DFT results

PBEsol on HSE06 geometries predicts that an aluminum dopant on a zinc site complexed with a silver dopant on a zinc site in wurtzite zinc(II) oxide [P6₃mc] (charge +1, spin 1/2, about C1 symmetry, nucleus: Zn with 4 O at 1.96 to 1.99 Å, 3.36 Å from the atom with the most spin) (remark: the isotropic part lacks core polarization) has a ⁶⁷Zn Fermi contact parameter a of -5.20 MHz and a ⁶⁷Zn anisotropic hyperfine constant b (A∥ = a + 2b) of 1.13 MHz.